HCOOH adsorbed on Ru(0001) precovered with 5.9 Cl per nm² (1.02 nm² cell) was studied in rev-vdW-DF2, where its d(O_ads–Ru_surf), shortest equals 2.16 Å, its longest O-C bond length in the adsorbate equals 1.31 Å, its d(C–H) in the adsorbate equals 1.10 Å and its d(O–H) in the adsorbate equals 1.01 Å.